According to PBEsol, the band of the O-H stretch of weakly hydrogen-bonded OH bonded to Hf and Si (one mode per cell) at the reacting site after the step Ta-O-H* + HfCl4 → Ta-O-HfCl3* + HCl (earlier: TaCl5 binds at O-H and loses Cl as HCl, then H2O replaces the grafted group's Cl with OH, releasing HCl (four times)) on hydroxylated α-cristobalite SiO2(101) (single silanols, 4.9 OH/nm²) (cell area 1.6 nm²) (remark: not checked against measurements; the product may have lower forms) has an integrated IR absorption intensity per cell, polarised along the surface normal of 160 km/mol.